Simulation summary

* AsH3 adsorbed on the clean Rh(111) surface, not dissociated, surface concentration 1.01E14 cm-2: RPBE (remark: at best metastable, as a reacted form is lower in r2SCAN+rVV10) closest bonding distance of adsorbate As to surface Rh 2.39 Å